monoclinic LiClF<sub>2</sub> (C2/m) by r²SCAN+rVV10 -> volume 12.6 Å3/atom
Sc2SnI2 (R-3m) by isotropic Eliashberg theory in PBEsol -> T<sub>c</sub> (isotropic Migdal–Eliashberg) 0.0 K
monoclinic Hg<sub>2</sub>AsCl (P2/m) by r²SCAN+D4 -> volume 28.0 Å3/atom
Rh2CdIn (Fm-3m) by GGA-PBEsol -> phonon-limited electrical resistivity at room temperature in the lowest-resistivity direction 3.65 μΩ-cm, ratio of the resistivity along the least conductive direction to that along the most conductive 1.00, electron-phonon resistivity at 77 K in the Ziman approximation 0.65 μΩ-cm, phonon-limited TCR at room temperature 0.353 % per K, Drude scattering time τ at room temperature 49.4 fs, Drude plasma frequency ω<sub>p</sub> from PBEsol 5.21 eV